Simulation summary

DFT (r2SCAN) run on Ti3Ta2ZrGe2Si (Amm2) finished: cell volume per atom = 17 A^3/atom
PBEsol+U+SOC run on GdKTe2 (R-3m), +1.5% uniaxial strain along [1-100] finished: largest single-site spin moment (m_max) = 6.850 Bohr magnetons, maximum magnitude of the site-projected orbital moment = 0.004 Bohr magnetons
hybrid DFT (HSE06) run on BaHSeBr (P6_3mc) finished: formation energy per atom = -1.5 eV atom⁻¹
LDA+SOC run on SbInPAs (R3m), at 4 GPa finished: calculated energy gap = 0.0 eV